First-principles data

With HSE, we obtain for Be on B's site in h-BN (space group P63/mmc) (at the measured lattice, charge 0, spin 1/2, about C2v symmetry, nucleus: B with 3 N at 1.41 to 1.47 Å, 3.95 Å from the atom with the most spin, mean of 2 alike) a ¹¹B quadrupolar coupling constant C_Q of 3.70 MHz, an asymmetry parameter η of 0.22, a net unpaired spin inside the atomic Voronoi polyhedron of -0.006 electrons, a net s-electron spin within the atom's projector augmented-wave sphere of -0.001 electrons and a p contribution to the site's PAW-sphere spin magnetisation of -0.006 electrons.

Calculations on the Ga knock-on in GaN (space group #186) (wurtzite structure, bonded to 4 N, 192-atom cell at 0 K, kicked along [-0.7 1 -0.3 0.12], 50° from pointing at a bonded neighbour, on a line that passes 0.8 Å from the Ga atom 3.1 Å ahead, one trajectory after a recoil of 35.7 eV) with r²SCAN (remark: not checked against measurements) yield an excess energy of the relaxed damaged cell over the undamaged cell of 11.76 eV.